First-principles data

The (110) surface of TaNbMo2 in P4/mmm (4.5 Å film) was studied in GGA-PBEsol, where its D(E) averaged from about 0.2 eV below to about 0.2 eV above E_F equals 1.417 states/eV per atom. A 2D sheet of H2Cd2O3 in P-3m1 (1L) was studied in evGW0@r2SCAN, where its computed lowest direct bandgap equals 3.269 eV.